formula; symmetry; method; G [GPa]; elastic modulus (E) [GPa]
BaTe3O7; P21/c; r²SCAN; 20; 50
rock salt TmP; -; r²SCAN; 71; 170
ScIrGe; P-62m; r²SCAN; 96; 243
AgMg2InSe4; Cm; r²SCAN; 15; 40
UCa3O6; P21/c; r²SCAN; 53; 137
K4(C4H4O6)2·H2O; C2; r²SCAN+rVV10; 10; 27
Th3Y; Pm-3m; r²SCAN; 33; 82
Be2Co3B; Cmmm; r²SCAN; 156; 388
FeCuBi2O6; P21/c; r²SCAN+U; 71; 188
AlCoFe2; P4/nmm; r²SCAN; 84; 216
TaNb2In; Cmmm; r²SCAN; 50; 135
AgLi3; Pmmn; r²SCAN; 10; 28
InGeTe; R-3m; r²SCAN; 14; 35
Ga5Mn2Ti; I4/mmm; r²SCAN; 73; 175
NaMgSb; P4/nmm; r²SCAN; 18; 44
VLaN3; P1; r²SCAN; 69; 177
KNiIO6; P312; r²SCAN+U; 33; 85
Ge2TeSe; P21/m; r²SCAN; 19; 44
Al3Pd2Y; P6/mmm; r²SCAN; 72; 181
Ba3Hf2O7; I4/mmm; r²SCAN; 75; 189
Mn4CoCuS8; F-43m; r²SCAN; 34; 89
Ba2AuIn5; Cmcm; r²SCAN; 21; 54
cubic spinel Zn2GeO4; Fd-3m; r²SCAN; 75; 199
BeCN2; I-4m2; r²SCAN+rVV10; 37; 102